Calculated properties

Heusler MnCo₂Sb; r²SCAN; local magnetic moment on Co 1.29 μB; local magnetic moment on Mn 3.60 μB
Rb2EuGaSi4O12 (C2/c); r²SCAN; local magnetic moment on Eu 5.93 μB